We ran r2SCAN+SOC on the CaRhBi(010) surface (space group #62) (9.3 Å slab) and found that its calculated energy gap is 0.00 eV.
We ran WC on substitutional aluminum on the tantalum site in ditantalum pentoxide (space group #59) (x_Al = 25%) and found that its total spin moment per cell is 2.001 μB and its maximum atom-resolved spin moment is 0.616 μB.
We ran r2SCAN meta-GGA on the Fe₁₃Si₂(001) surface (space group #12) (14.0 Å slab) and found that its electronic DOS in a window of about ±0.2 eV centered on the Fermi energy is 0.656 states/eV per atom, its spin polarization P close to the Fermi level is -46.51 % and its maximum atom-resolved spin moment is 3.158 μB.
We ran r2SCAN meta-GGA on the (11-20) surface of Mo3Ru5 (space group P-6m2) (4.1 Å film) and found that its average nearest-neighbor distance ⟨dNN⟩ is 2.511 angstrom, its geometric slab thickness excluding atomic radii is 2.573 angstrom and its minimum atomic pair distance r_min is 2.318 angstrom.
We ran r2SCAN meta-GGA on the VMnRuCo(110) surface (space group #216) (8.2 Å slab) (remark: doubtful) and found that its γ_surf is 2.51 J m-2.
We ran HSE06 hybrid DFT on substitutional germanium on the silicon site (site 3 of 9) in SnSi₃ (space group #156) (substituted fraction x = 1/27) and found that its electronic DOS in a window of about ±0.4 eV centered on the Fermi energy is 0.052 states/eV per atom.
We ran DFT-LDA on CaBiO₃ (space group #146) (remark: doubtful: it includes the strain energy of another functional's geometry) and found that its ΔHf is -2.18 eV atom⁻¹.
When substitutional antimony on the tin site (site 3 of 3) in Au₅InSn₆ (space group #164) (substituted fraction x = 1/18) is calculated with r2SCAN-L (remark: doubtful: it includes the strain energy of another functional's geometry), the energy of substitution is 0.22 eV.